Computed values

r2SCAN+rVV10 run on clean TiN(100) surface, F atom (bonded to Ti of the surface; one of 2 alike) of the adsorbed product of the step WF5* → WF4* + F* (earlier: WF6 dissociates at its bond to F), surface coverage 0.86 nm⁻² (remark: the product may have lower forms) finished: bond length F-Ti (to the surface) = 1.79 Å, height above the adsorbate-free surface's top heavy atom = 2.0 Å
r2SCAN+rVV10 run on Si(100)-(2×1):F with F–Si–Si–F dimers, surface F atom (bonded to Ti of the adsorbate; 0.4 Å above the adsorbate-free surface's top heavy atom) beside reacted Ti(NMe2)4 (split into C6H18FN3Ti (with F from the slab, with no bond to the surface) and C2H6N (on Si)), surface coverage 0.85 nm⁻² (remark: other products may be lower) finished: bond length F-Ti (to the adsorbate) = 1.89 Å